When vacancy-assisted vanadium migration in Ti₃SiC₂ [P6₃/mmc, hexagonal] (on the Si sublattice, in a pair with one Si vacancy) is calculated with RPBE on r2SCAN geometries, the magnetic moment of V (at the transition state) is 1.28 μB. We ran optB86b-vdW on r2SCAN geometries on vanadium on the Ta site in TaB₂ [P6/mmm, hexagonal] and found that its magnetic moment of V is 0 μB.